compound & symmetry & system & theory & result \\
\hline
ordered Cu3Si0.5Ge0.5 & No. 25 & -1% strain applied along the [100] axis & DFT (r2SCAN) & density of states within about 0.2 eV of the Fermi level 0.262 states/eV per atom; energy relative to the unstrained cell 0.669 meV/atom; uniaxial stress, positive in tension -1.689 GPa \\
ordered Zn0.2Hg0.8Se0.2Te0.8 & No. 44 & - & LAK & calculated band gap 0.00 eV \\